Computed values

Crystal, Symmetry, System, Functional, Result
TaRu3Ge2, P4/mmm, "(101) surface, 11.4 Å film", OFR2, work function Φ 4.54 eV
MgLu2Ge2, "P4/mbm, no. 127", "indium incorporated on the germanium sublattice (In_Ge), 1 of 12 replaced", HSE06, density of states within about 0.4 eV of the Fermi energy 0.253 states/eV per atom
Hf3Ti4C2N5, "R3m, no. 160", "oxygen incorporated on the nitrogen sublattice (O_N) (site 2 of 5), doped with 6.67% oxygen", HSE06, density of states within about 0.4 eV of the Fermi energy 0.241 states/eV per atom
Fe5Si3, "P6_3/mcm, no. 193", "indium incorporated on the iron sublattice (In_Fe) (15-fold site), 1 of 20 replaced", r²SCAN, ΔE_sub 1.89 eV